crystal	space group	system	theory	remark	surface energy per unit area [J/m^2]
strontium bismuth vanadium oxide (Sr₂BiVO₆)	Cmc2₁, orthorhombic	(110) surface	r2SCAN	-	0.68
hafnium zirconium nitride (Hf₂ZrN₄)	Pnma, orthorhombic	(201) surface	r2SCAN	perhaps lowered by a distortion	1.80
magnesium cadmium telluride (Mg₃CdTe₄)	P-4m2, tetragonal	(114) surface	r2SCAN+rVV10	-	0.45
Y₄SiTe₃	Cmmm, orthorhombic	(010) surface	r2SCAN	-	0.57